| crystal | space group | theory | remark | hole mass (harmonic mean over directions) [m_e] |
|---|---|---|---|---|
| AgInGa₄Te₄Se₄ | P4̄2m | mTASK | doubtful | 0.434 |
| Pb₅ZnSe₆ | C2/m | DFT-PBEsol | doubtful | 0.266 |